{"formula": "ordered Ge0.5Si3.5C", "sg": "R3m", "case": "neutral missing silicon atom (V_Si) (site 2 of 7), 30-atom supercell", "xc": "PBEsol", "density of states N(E) averaged over approximately EF ± 0.4 eV [states/eV per atom]": 0.181}
{"formula": "ZrTiSe4", "sg": "C2/m", "case": "sheet, 1 layer", "xc": "rVV10", "cleavage energy Ecl [J m⁻²]": 0.4}
{"formula": "TiSiSb", "sg": "P4/nmm", "case": "(100) face, 5.4 Å slab", "xc": "HSE06", "work function φ [eV]": 4.4}
{"formula": "Al6P2As3Sb", "sg": "Pmm2", "case": "neutral F interstitial, 24-atom cell, from the pure elements", "xc": "PBEsol", "E_f [eV]": -2.9}
{"formula": "Ru2CuAl3", "sg": "P4/nmm", "case": "neutral boron in an interstitial position (B_i), 24-atom supercell, elemental reference states", "xc": "PET-OMat-S (machine-learned potential)", "E_f [eV]": 2.6}
{"formula": "V2MoS6", "sg": "C2/m", "case": "freestanding sheet, 1-layer slab", "xc": "rVV10", "density of states N(E) averaged over approximately EF ± 0.2 eV [states/eV per atom]": 0.448}
{"formula": "Cs2KCuF6 double perovskite", "case": "oxygen substituting for fluorine (O_F), 1 out of 24", "xc": "r2SCAN+D4", "net magnetic moment of the simulation cell (spin only) [μB]": 9, "largest atomic spin magnetic moment [μB]": 1.228}
{"formula": "Hf2VN3", "sg": "P-3m1", "case": "(10-10) face, 8.1 Å slab", "xc": "PBEsol+DMFT", "largest screened d-shell local moment in the paramagnetic phase [μB]": 1.023, "maximum equal-time d-shell moment [μB]": 2.028, "effective mass enhancement": 1.342}